Computed values

wurtzite GaN in P63mc, Sc on Ga's site next to interstitial N, charge 0, C1 but nearly Cs symmetry, local vibrational mode: the 2nd highest of 3, an asymmetric Ga-N-Sc stretch
functional: RPBE at r2SCAN's lattice
ω_harm: 781 cm-1

C-type yttrium sesquioxide, O_{i}-Si_{Y}, charge +1, C1 symmetry, local vibrational mode: the 2nd highest of 5, mainly a stretch of O-Si
functional: RPBE at r2SCAN's lattice
remark: its lab check passed, but had no case like this
ω_harm: 862 cm-1

galena (lead monosulfide), point defect Cl_{S}
functional: r2SCAN+rVV10
dNN(Cl–Pb) at q = +1: 3.10 Å
Cl displacement from the ideal lattice site, charge state +1: 0.01 Å

gaseous CoCp(CO)(NCMe), name: (acetonitrile)(carbonyl)(cyclopentadienyl)cobalt
functional: ωB97X-D3(BJ)
remark: a ground state's spin is unsure
minimum Co–C distance between central atom and ligand: 1.740 Å
longest centre–ligand distance r_max(Co–C): 2.124 Å
r(Co-N): 1.860 Å
angle subtended at Co by C and the cyclopentadienyl ring centre: 134 °
carbon–cobalt–nitrogen angle: 95 °
Cp(centroid)–Co–N angle: 131 °

m-zirconium(IV) oxide, point defect Pb_{Zr}, charge +1, spin 1/2, about C1 symmetry, nucleus: O with 2 Zr at 2.07 to 2.18 Å and 1 Pb at 2.11 Å, 3.03 Å from the atom with the most spin
functional: r2SCAN on HSE06 geometries
remark: in a test radical the isotropic part was over 25% off the all-electron value
isotropic ¹⁷O hyperfine constant A_iso: -1.68 MHz
anisotropic ¹⁷O hyperfine coupling constant b (A∥ = a + 2b): -3.83 MHz

adsorbate-free Pt (111) facet, N atom (bonded to 2 C and Hf, and to Pt of the surface; one of 3 alike) of intact adsorbed HfCp(NMe2)3, coverage 0.94 per nm²
functional: r2SCAN ΔSCF on r2SCAN+rVV10 geometries
remark: its lab check passed, but had no case like this
N 1s core-level binding energy relative to EF (calibrated against one experimental peak): 398.76 eV

Ir (iridium) in Fm-3m, free-standing 1.52 nm diameter [111] nanowire, 85 atoms per repeat, 300 K, current along the wire
functional: PBEsol on rescaled r2SCAN geometries
remark: not checked against measurements
conductance in the ballistic limit: 11.0 G₀
specific ballistic conductance Gb/A: 0.474 ×10¹⁵ S/m²
ballistic G/A as a fraction of the bulk value: 0.246
CRTA conductivity divided by the bulk value at identical τ: 0.0481

adsorbate-free Cu (111) facet, C atom (bonded to O and 2 C; one of 2 alike) of intact adsorbed acetylacetone (enol), coverage 1.14 per nm²
functional: r2SCAN ΔSCF on r2SCAN+rVV10 geometries
remark: not checked against measurements
core-level C 1s binding-energy shift (relative to C bonded to O and 2 C in gaseous Hacac, C-O 1.25 Å, C-C 1.43 to 1.50 Å, after adding the adsorbate-free surface's work function): -2.16 eV
initial-state part of the C 1s shift (relative to C bonded to O and 2 C in gaseous Hacac, C-O 1.25 Å, C-C 1.43 to 1.50 Å, after adding the adsorbate-free surface's work function): 1.31 eV
final-state (screening) part of the C 1s shift (relative to C bonded to O and 2 C in gaseous Hacac, C-O 1.25 Å, C-C 1.43 to 1.50 Å, after adding the adsorbate-free surface's work function): -3.47 eV

zincblende carborundum, diffusion of Si-site Te via Si vacancies, path: the lowest for long-range travel, charge +1
functional: DD-r2SCAN
remark: a rival form or path lies close; not checked against measurements
minimum eigenvalue of ΔPij = Pij(saddle) − ⟨Pij(ground state)⟩, averaged over orientations, P being the elastic dipole tensor (positive for expansion): 7.7 eV
intermediate principal value of the saddle-point elastic dipole tensor relative to the orientation-averaged ground state (positive = expansive): 22.5 eV
largest principal value of the saddle-point elastic dipole tensor relative to the orientationally averaged ground-state dipole tensor (positive for lattice expansion): 27.7 eV

hexagonal lanthanum sesquioxide in P-3m1, point defect Sn_{La}, charge -2, spin 1/2, about C1 symmetry, nucleus: La with 7 O at 2.34 to 3.05 Å, 3.67 Å from the atom with the most spin
functional: r2SCAN on HSE06 geometries
remark: this charge is never the stable one; the isotropic part lacks core polarization
isotropic hyperfine constant a_iso of ¹³⁹La: 25.8 MHz
anisotropic ¹³⁹La hyperfine coupling constant b (A∥ = a + 2b): 5.15 MHz

perovskite-phase BaTiO3 with Ca occupying 2 of the Ba sites and Zr occupying 2 of the Ti sites in 8 formula units, one quasi-random cell, stress-free, space group Cm
functional: r2SCAN+rVV10
remark: not checked against measurements; its symmetry isn't settled
ECoN(Ba): 11.7
maximum deviation of barium from its ideal crystallographic position: 0.14 Å
average distance from Ti to its bonded neighbors: 1.923 Å
shortest bond distance involving titanium: 1.807 Å
ECoN(Ti): 4.8
maximum deviation of titanium from its ideal crystallographic position: 0.26 Å

(CH3)2NNH2* dissociation to CH3N(CH2)NH2* + H* on F/Ru(0001) with 11.8 F atoms/nm², 1.02 nm² cell
functional: harmonic transition-state theory on r2SCAN+rVV10//rev-vdW-DF2
remark: the same calculation in rev-vdW-DF2 missed its lab check on clean surfaces' barriers; the barrier may be too high, as the path starts above the reactants' lowest state; any barrier to entering the layer is left out; may be too fast, as any rise to the separated fragments isn't counted
decadic logarithm of the reactive sticking coefficient at 300 °C in the absence of blocking by the layer: 0.0

Ge4Se3S in P-1, point defect Y_{Ge}, an ordered alloy, on the 2i site with 1 S + 2 Se neighbours at a mean 2.53 Å
functional: DD-RSH-CAM + a hydrogenic model with r2SCAN's band mass
remark: this method missed its lab check
(+/0) donor level above the valence band: 1.40 eV
(+/0) donor level below the conduction band: 0.01 eV

yttrium-doped wurtzite AlN (25% of cation sites) with dopants only in alternate basal planes, stress-free, Al36Y12N48 cell, lowest unconstrained path found for polarization reversal in 48 formula units
functional: r2SCAN+rVV10
volume per cation at the transition state: 24.53 Å3
axial ratio c/a at the transition state: 1.618
theoretical band gap (at the transition state): 3.00 eV

gaseous VH(OEt)3, name: triethoxohydridovanadium
functional: binary-encounter-Bethe (BEB) theory on G0W0 levels//ωB97X-D3(BJ)
remark: not checked against measurements
electron-impact ionization rate constant (Maxwellian EEDF, Te = 2 eV): 5.4e-16 m³/s
electron-impact ionization rate constant (Maxwellian EEDF, Te = 3 eV): 4.7e-15 m³/s
electron-impact ionization rate constant (Maxwellian EEDF, Te = 5 eV): 3.2e-14 m³/s
electron-impact ionization rate constant (Maxwellian EEDF, Te = 10 eV): 1.8e-13 m³/s

(-111) facet of monoclinic HfO2 hydroxylated to 2.3 terminal and 2.3 bridging OH sites per nm², band of the antisymmetric Hf-O stretch of O bonded to C and two Hf (mixed with the symmetric Hf-O stretch of OH bonded to two Hf; one mode per cell) at the reacting site after the step O-H* + Hf(OMe)4 → O-Hf(OMe)3* + MeOH, 1.3 nm² cell
functional: r2SCAN+rVV10
remark: the product may have lower forms
average length of the stretching bonds: 2.064 Å
longitudinal Cartesian force constant between the bonded atoms: 11.3 eV/Å²

bare (110)-oriented Mo, band of the antisymmetric C-H stretch of CH2 bonded to C and Ru (2 modes per cell) at the reacting site after the step Ru(dmbd)(CO)3 → Ru(dmbd)(CO)2* + CO* (dmbd = 2,3-dimethylbutadiene), 1.1 nm² cell
functional: rev-vdW-DF2
remark: not checked against measurements; the product may have lower forms
infrared intensity I⊥ (per cell, field perpendicular to the surface plane): 0.9 km/mol

amorphous phase of In-Ga-Zn-O with 2:1:2 cation stoichiometry, In atom (neighbours O at 2.11, 2.13, 2.18, 2.20 and 2.24 Å; H at 1.90 Å; nearest metal Zn at 2.84 Å; 1.9 Å from the defect) at two interstitial H from a split H2 (charge 0; as one H on metal and a hydroxyl; the metals nearest to either H are In at 1.9 Å, Zn at 2.4 Å, Zn at 2.4 Å, Zn at 2.5 Å and Zn at 2.5 Å)
functional: HSE06 ΔSCF on r2SCAN geometries
remark: not checked against measurements; a learned potential made the glass
In 3d BE shift vs. mean In BE of the defect-free film: -0.47 eV

polar orthorhombic (Pca21) Hf0.5Zr0.5O2 with Ti on 12.5% of the cation sites, (001) film at -2% biaxial strain, one quasi-random Hf14Zr14Ti4O64 cell
functional: r2SCAN+rVV10
remark: not checked against measurements
cell length a: 5.131 Å
lattice constant b: 4.896 Å
c-axis length: 5.096 Å

IrO2 (iridium(IV) oxide) in P4_2/mnm, vacancy-assisted Co migration, on Ir's site, paired with a vacancy of Ir
functional: RPBE on r2SCAN geometries
μ(Co) at the transition state: 2.33 μ_B

BN in F-43m, Mg on B's site next to Mg on B's site, charge -1, spin 1/2, about C2v symmetry, nucleus: N with 4 B at 1.55 to 1.57 Å, 5.15 Å from the atom with the most spin, mean of 2 alike
functional: r2SCAN on HSE06 geometries
remark: in a test radical the isotropic part was over 25% off the all-electron value
isotropic hyperfine parameter A_iso of ¹⁴N: 2.14 MHz
dipolar hyperfine coupling T of ¹⁴N (A∥ = A_iso + 2T): 1.10 MHz

vitreous Hf2Si2O5N2, reaction Hf-N + HCl → Hf-Cl + H-N of one molecule with one Hf-N bond, at one 2.12 Å bond picked for a low transition state, with the attacked Hf bonded to 3 O and 2 N, and the leaving N to 1 Si and 2 Hf at angles of 99° and 135° to the bond, in the product
functional: r2SCAN+rVV10
remark: a learned potential made the glass; the attacked bond doesn't fully break
distance of the departing nitrogen atom from the attacked hafnium atom: 2.23 Å
distance between the attacked Hf and the Cl of the molecule: 2.58 Å
internuclear distance r from the transferred H to the Cl of the attacking molecule: 2.89 Å
d(N_leaving–H_transferred): 1.04 Å

SiH3OC(CH3)(CHC(CH3)(O))(ads) → acac(ads) + SiH3(ads) on NiSi(010) with Ni/Si termination (axes b < a < c), acac: acetylacetonate
functional: rev-vdW-DF2
O-Si separation at the saddle point for the dissociating bond: 2.31 Å
TS imaginary mode frequency with a frozen slab (absolute value): 142 cm-1
Bader charge on the adsorbate in the transition state (net): -1.86 e
ΔZPE‡ (forward): 0.00 eV

reaction Cu(acac)2* → Cu(CH3C(O)CHC(CH2)O)(acac)* + H* on Al-terminated θ-CuAl2(001), acac: acetylacetonate
functional: rev-vdW-DF2
remark: this method puts whole depositions too far uphill; the surface itself rearranges; a bond is so stretched that an adsorbate may be little more than its pieces
ΔE_rxn (species adsorbed separately): -0.53 eV

SiH2I2 on the Si-terminated CoSi2(111) surface with a precoverage of 3.4 EtCp per nm², 1.49 nm² cell
functional: optB88-vdW//rev-vdW-DF2
remark: the same calculation in rev-vdW-DF2 missed its lab check on clean surfaces; the layer has a lower arrangement that the search missed; the clean surface's cell may differ in width
change in adsorption energy relative to the clean surface (positive = weaker binding): -0.03 eV

amorphous phase of In-Ga-Zn-O with 3:2:1 cation stoichiometry, O atom (bonded to 2 Ga and 1 Zn; 2.99 Å from the defect) at interstitial H (charge -1; as H on metal; nearest metals Zn at 1.7 Å, Zn at 1.8 Å, Ga at 3.1 Å, Zn at 3.1 Å and Ga at 3.2 Å)
functional: DFT (r2SCAN)
remark: not checked against measurements; a learned potential made the glass; usually not the lowest form at this charge; without the cell's charged background, about 0.2 eV higher per unit of positive charge; with the core hole its sign may differ
initial-state O 1s core-level binding energy shift relative to the O average in the defect-free film: -0.29 eV
O 1s BE shift (initial state only, same atom, defective minus pristine): -0.36 eV

a-Ga-Zn-O (cation ratio Ga:Zn = 1:2), Ga atom (with a share of the trapped electrons; neighbours O at 1.87, 1.89 and 1.93 Å; nearest metal Zn at 2.43 Å; 4.1 Å from the defect) at interstitial H (charge -1; as a hydroxyl; nearest metals Ga at 2.3 Å, Zn at 2.4 Å, Zn at 2.6 Å, Zn at 2.7 Å and Zn at 3.0 Å)
functional: DFT (r2SCAN)
remark: not checked against measurements; a learned potential made the glass; metals trap two of the electrons, and in HSE06 such forms are almost never as stable as charge +1; includes a lasting rearrangement of the glass; without the cell's charged background, about 0.2 eV higher per unit of positive charge; with the core hole its sign may differ
initial-state Ga 1s core-level binding energy shift relative to the Ga average in the defect-free film: -0.50 eV
Ga 1s BE shift (initial state only, same atom, defective minus pristine): -0.29 eV

m-HfO2(001) between two TaN(001) contacts, added O atom (bonded to 4 Ta at 2.02 to 2.12 Å; 3.4 Å into the electrode from the electrode's outer plane) at interstitial O (3.4 Å into the electrode from the electrode's outer plane) in a stack
functional: DFT (r2SCAN)
remark: one small model of the interface; the stack has a lower, rebuilt form; includes a wider rearrangement of the stack
ground-state atoms-in-molecules (AIM) charge on O: -1.29 e

parallel bilayer of GaSe-type AlSe on ZrS2 in AbC AbbA stacking, sites lettered from the bottom, anions in capitals, strained to a common lattice
functional: DFT (LDA)
remark: not checked against measurements
d_int (distance between the layers' facing atomic planes): 2.912 Å
electrostatic potential difference (vacuum above minus vacuum below): 166.4 mV
interlayer shear frequency ωS in the rigid-layer model: 19.8 cm-1
ω_LBM (rigid layers): 37.9 cm-1

Li atom dissolved interstitially in amorphous Cu50Ta50, relaxed from the largest voids, mean over sites
functional: PBEsol on r2SCAN geometries
remark: not checked against measurements; a learned potential made the glass
solution energy relative to bulk Li: 0.57 eV
E_sol(TS) of the lowest-barrier hop, ref. bulk Li: 1.48 eV

subsurface interstitial N under the Si-terminated C49-TiSi2(021) surface, axes a < c < b, the most weakly bound atom of an adsorbed layer of 4.9 N atoms/nm² (4 per cell), with the others left on the surface, most stable site 2.37 to 4.73 Å deep
functional: BEEF-vdW on rescaled rev-vdW-DF2 geometries
remark: the same calculation in rev-vdW-DF2 missed its lab check on pure metals; the real surface would probably be partly covered by its own adatoms
energy relative to adsorbed N: 2.15 eV

amorphous In-Zn oxide (In:Zn = 1:3), Zn atom (bonded to 4 O; 2.45 Å from the defect) at interstitial H (charge +1; as a hydroxyl; nearest metals Zn at 2.4 Å, Zn at 2.5 Å, In at 2.6 Å, In at 2.7 Å and In at 2.7 Å)
functional: DFT (r2SCAN)
remark: not checked against measurements; a learned potential made the glass; without the cell's charged background, about 0.2 eV higher per unit of positive charge; with the core hole its sign may differ
initial-state Zn 1s core-level binding energy shift relative to the Zn average in the defect-free film: 0.02 eV
Zn 1s BE shift (initial state only, same atom, defective minus pristine): 0.15 eV